When the (100) surface of V5GaAl2 (I4/mmm) (3.7 Å film) is calculated with DFT (LDA) (remark: doubtful: it includes the strain energy of another functional's geometry), the surface energy is 2.28 J/m2.
We ran DFT (LDA) on the (100) surface of CoPt3Ni2 (C2/m) (12.9 Å film) (remark: doubtful: it includes the strain energy of another functional's geometry) and found that its surface energy is 2.44 J/m2.
When the (100) surface of Al2O3 (Cmc21) (9.7 Å film) is calculated with optB88-vdW (remark: doubtful: it includes the strain energy of another functional's geometry), the surface energy is 2.23 J/m2. In the lab, Al2O3 (phase not stated) shows a mean surface energy of 0.905 J/m² (polycrystal).
When a FeCo<sub>4</sub>Al<sub>3</sub>(110) slab (P4/mmm) (t<sub>film</sub> = 6.0 Å) is calculated with DFT (PBEsol), the surface energy is 2.47 J/m2.
When a Ga<sub>2</sub>GeTe(110) slab (I-42d) (t<sub>film</sub> = 4.2 Å) is calculated with PET-MAD-S 1.6 (machine-learned potential), the surface energy is 0.53 J/m2.
When a wolframite-type magnesium molybdate(110) slab (t<sub>film</sub> = 7.2 Å) is calculated with SevenNet-l3i5 (machine-learned potential), the surface energy is 0.59 J/m2.
We ran DFT (r2SCAN) on a PtNi<sub>3</sub>(11-20) slab (R-3m) (t<sub>film</sub> = 5.2 Å) (remark: doubtful: the cell isn't fully relaxed) and found that its surface energy is 2.18 J/m2.
When a Mo<sub>3</sub>Ag(010) slab (Cmmm) (t<sub>film</sub> = 8.7 Å) is calculated with r2SCAN+rVV10, the surface energy is 2.55 J/m2.
We ran DFT (LDA) on a Pt<sub>5</sub>Au<sub>4</sub>(100) slab (I4/mmm) (t<sub>film</sub> = 8.5 Å) (remark: doubtful: it includes the strain energy of another functional's geometry) and found that its surface energy is 2.41 J/m2.
We ran hybrid DFT (HSE06) on a beta-barium hexafluorozirconate(110) slab (t<sub>film</sub> = 12.6 Å) and found that its surface energy is 0.27 J/m2.
We ran DFT (r2SCAN) on a CdZn<sub>2</sub>O<sub>3</sub>(100) slab (I-4m2) (t<sub>film</sub> = 5.0 Å) and found that its surface energy is 1.08 J/m2.
When the (11-20) surface of Au3Ag2In (P-6m2) (7.4 Å film) is calculated with DFT (PBEsol), the surface energy is 0.90 J/m2.
We ran MS0 on the (100) surface of TaIr5 (Cmmm) (5.8 Å film) (remark: doubtful: it includes the strain energy of another functional's geometry) and found that its surface energy is 3.64 J/m2.
When the (10-10) surface of Mn2Ge (P63/mmc) (14.2 Å film) is calculated with DFT (r2SCAN) (remark: doubtful: it includes the strain energy of another functional's geometry), the surface energy is 1.18 J/m2.
We ran DFT (r2SCAN) on the (100) surface of ScNiCu (Cmcm) (5.9 Å film) and found that its surface energy is 1.75 J/m2.
We ran DFT (PBEsol) on a Pt<sub>3</sub>Ni(11-20) slab (R-3m) (t<sub>film</sub> = 6.8 Å) and found that its surface energy is 2.36 J/m2.
When a CaCo<sub>4</sub>As<sub>2</sub>(100) slab (P4<sub>2</sub>/mnm) (t<sub>film</sub> = 14.4 Å) is calculated with DFT (r2SCAN), the surface energy is 1.10 J/m2.
When a Ni<sub>5</sub>GeAs<sub>2</sub>(001) slab (Immm) (t<sub>film</sub> = 5.6 Å) is calculated with PET-OMat-S (machine-learned potential), the surface energy is 1.09 J/m2.
When a SrIr<sub>2</sub>CuGa<sub>4</sub>(11-20) slab (R-3m) (t<sub>film</sub> = 10.6 Å) is calculated with PET-OMat-S (machine-learned potential), the surface energy is 0.88 J/m2.
When a ScBN<sub>2</sub>(11-20) slab (P3m1) (t<sub>film</sub> = 6.1 Å) is calculated with DFT (PBEsol), the surface energy is -0.73 J/m2.
When the (010) surface of FeAuSb4 (P21/c) (9.6 Å film) is calculated with MACE-MPA-0 (machine-learned potential), the surface energy is 0.51 J/m2.
We ran PET-OMAD-S (machine-learned potential) on the (110) surface of YPd2Ga (Pnma) (7.6 Å film) and found that its surface energy is 1.29 J/m2.
When a calcium hexafluorotitanate(100) slab (C2/m) (t<sub>film</sub> = 12.3 Å) is calculated with hybrid DFT (HSE06), the surface energy is 0.30 J/m2.
We ran DFT (r2SCAN) on a SrIn<sub>2</sub>Bi(100) slab (Pmmn) (t<sub>film</sub> = 9.7 Å) and found that its surface energy is 0.43 J/m2.
When the (110) surface of CoV (Pm-3m) (12.1 Å film) is calculated with rev-vdW-DF2 (remark: doubtful: it includes the strain energy of another functional's geometry), the surface energy is 2.49 J/m2.
We ran hybrid DFT (HSE06) on a Sr<sub>3</sub>PtGa<sub>3</sub>Ge<sub>2</sub>(10-10) slab (P-62m) (t<sub>film</sub> = 18.6 Å) (remark: doubtful: it includes the strain energy of another functional's geometry) and found that its surface energy is 0.80 J/m2.
When a Sc<sub>5</sub>AsSe<sub>5</sub>(100) slab (C2/m) (t<sub>film</sub> = 5.7 Å) is calculated with MACE-MPA-0 (machine-learned potential), the surface energy is 1.17 J/m2.
We ran SevenNet-l3i5 (machine-learned potential) on a VMnFeCo(110) slab (F-43m) (t<sub>film</sub> = 4.0 Å) and found that its surface energy is 2.27 J/m2.
We ran DFT (r2SCAN) on a SrMgGe(001) slab (Pnma) (t<sub>film</sub> = 8.5 Å) and found that its surface energy is 0.74 J/m2.
We ran DFT (PBEsol) on an iridium monoboride(11-20) slab (P-6m2) (t<sub>film</sub> = 4.5 Å) and found that its surface energy is 2.64 J/m2.
We ran DFT (PBEsol) on the (110) surface of MgRuNiAl (F-43m) (8.4 Å film) and found that its surface energy is 2.00 J/m2.
When the (010) surface of La8AgCu2 (C2/m) (7.7 Å film) is calculated with N12 (remark: doubtful: it includes the strain energy of another functional's geometry), the surface energy is 0.86 J/m2.